Computed values

1. Ge(100)-(2×1), with one Cl on each dimer atom, recoil ejection of GeCl from the surface, kick 50° from the outward normal at a random open azimuth to the group GeCl as a whole, which has 3 Ge-Ge bonds to the surface and whose Ge lies 2.03 Å below the highest atom, 1.28 nm² cell at 0 K: r2SCAN (remark: this method missed its lab check on differences between elements' cohesive energies) neutral GeCl removal energy at frozen geometry 4.82 eV
2. low quartz (silica), N-B pair (N$_\text{O}$–B$_\text{Si}$), global-minimum configuration found for each charge state: HSE06 (remark: the spin is unsure; the supercell may bias an open shell's anisotropy; not checked against measurements) lowest eigenvalue of the elastic dipole tensor in charge state 0 (positive for lattice expansion) -2.8 eV, second-largest principal component of the elastic dipole tensor for charge state 0 (positive if the defect expands the lattice) -2.4 eV, maximum eigenvalue of the elastic dipole tensor P$_{ij}$ for q = 0 (positive = expansive) 0.3 eV